Calculated properties

1. CHfNZr (space group P3m1, no. 156): PBE density of states within about 0.4 eV of the Fermi level 0.321 states/eV per atom
2. CGe3Si4 (space group R3m, no. 160): r²SCAN density of states within about 0.4 eV of the Fermi level 0.081 states/eV per atom
3. zincblende FeN: PBEsol density of states within about 0.4 eV of the Fermi level 0.657 states/eV per atom
4. C5Ge2Si7 (space group P1, no. 1), neutral Ge vacancy defect (site 1 of 2), 28-atom host supercell: LDA density of states within about 0.4 eV of the Fermi level 0.136 states/eV per atom
5. C2Lu6SnZn (space group P4/mmm, no. 123), B replacing C, substituted fraction x = 1/6: PBEsol density of states within about 0.4 eV of the Fermi level 0.464 states/eV per atom
6. C2NbTa (space group P3, no. 143), neutral Ta vacancy defect (site 1 of 3), 36-atom host supercell: PBEsol density of states within about 0.4 eV of the Fermi level 0.340 states/eV per atom
7. MoN5W4 (space group P-6m2, no. 187): r²SCAN density of states within about 0.4 eV of the Fermi level 0.526 states/eV per atom
8. CGeSi4 (space group P3m1, no. 156), Al replacing Ge, substituted fraction x = 1/4: GFN1-xTB (tight binding) density of states within about 0.4 eV of the Fermi level 0.143 states/eV per atom
9. RuIrO4 (space group Cmmm), neutral O vacancy (next to 2 Ir and 1 Ru), under -1.5% of biaxial strain in the (100) plane ({110} on the underlying tetragonal axes), 24-atom cell: PBEsol density of states within about 0.4 eV of the Fermi level 0.526 states/eV per atom
10. AsCuSiZr (space group P4/nmm, no. 129): r²SCAN density of states within about 0.4 eV of the Fermi level 0.177 states/eV per atom
11. SSe2TeZr2 (space group P3m1, no. 156), P replacing Se (site 4 of 4), substituted fraction x = 1/12: PBE+D3(BJ) (remark: doubtful) density of states within about 0.4 eV of the Fermi level 0.486 states/eV per atom
12. MoN2Ta (space group P-6, no. 174): r²SCAN density of states within about 0.4 eV of the Fermi level 0.496 states/eV per atom